First-principles data

Q: What does PBEsol+D3 give for hexagonal Mg7Tl (space group P-6m2)?
A: The DOS within ~0.2 eV of E_F is 0.406 states/eV per atom.

Q: What does LAK give for cubic RhPt3 (space group Pm-3m)?
A: The DOS within ~0.2 eV of E_F is 1.815 states/eV per atom and the Fermi velocity averaged over the Fermi surface is 3.362 10⁵ m/s.